Within r²SCAN, MgYAu2Zn2 in P-3m1 is found to have a lattice constant a of 4.457 Å, a unit-cell edge length c of 6.597 Å, a ρ of 9.332 g/cm³, an avg. NN distance rNN of 2.727 Å and a min. internuclear distance of 2.576 Å.
A neutral La vacancy (next to 14 Ga and 2 Mg) in Mg2La3Ga9 in C2/m (28-atom supercell, elemental reference states) was studied in SevenNet-0 (machine-learned potential), where its ΔEf equals 2.26 eV.
Within PET-OMat-S (machine-learned potential), Pb3CdSnTe5 (010) in Cm (4.5 Å slab) is found to have a surface energy γ of 0.11 J m⁻².
Within HSE, neutral Ta on the W site in Ta3W in R-3m (supercell of 32 atoms) is found to have a N(E) within ~0.4 eV of EF of 0.856 states/eV per atom.
Cu3AgV4O12 in Im-3 was studied in PET-MAD-S 1.6 (machine-learned potential) (remark: doubtful: the cell and its end members may not have kept one structure), where its energy relative to the composition-weighted average of CuVO3 and AgVO3 in their Im-3 forms equals -44.60 meV/atom.
Within r²SCAN, neutral Sr on the Ca site (next to 4 Ba, 6 Ca and 2 Sr) in Ba3Sr3Ca8 in P-1 (28-atom supercell, elemental reference states) is found to have a ΔEf of 0.01 eV.
Within HSE, AuCu3Sn4 in P-3m1 is found to have a N(E) within ~0.4 eV of EF of 0.284 states/eV per atom.
Within r²SCAN, a neutral Ge-on-Te antisite (site 2 of 2) in Sc8Ge3BiTe4 in R-3m (32-atom cell, from the pure elements) is found to have a ΔEf of 1.96 eV.
Within r²SCAN, Rh5Ni in P4/mmm is found to have an atomic volume of 13.2 Å³/atom.
A neutral Mo vacancy in VMo in Fd-3m (supercell of 32 atoms) was studied in GGA-PBEsol, where its N(E) within ~0.4 eV of EF equals 0.977 states/eV per atom.
VW4CrN6 in P3m1 was studied in AM05, where its N(E) within ~0.4 eV of EF equals 0.545 states/eV per atom.
A neutral K vacancy in KMgAuSe2 in P2/c (30-atom supercell, elemental reference states) was studied in MACE-MPA-0 (machine-learned potential), where its ΔEf equals 1.95 eV.
Within HSE, Ba6ZnIn3Ge4 in C2 is found to have a N(E) within ~0.4 eV of EF of 0.345 states/eV per atom.
Cu substituting for Ag (site 2 of 2) in Ag3SnSe4 in I-42m (1 in 12) was studied in HSE, where its N(E) within ~0.4 eV of EF equals 0.499 states/eV per atom.
Within HSE, Nb6RhAu in Pm-3 is found to have a N(E) within ~0.4 eV of EF of 0.753 states/eV per atom.
Within r2SCAN+D3(BJ), Ge replacing As (5-fold site) in diarsenic trisulfide in Pnma (6.25% Ge doping) is found to have a M_tot per cell of 1 μ_B and a largest on-site spin moment of 0.186 μ_B.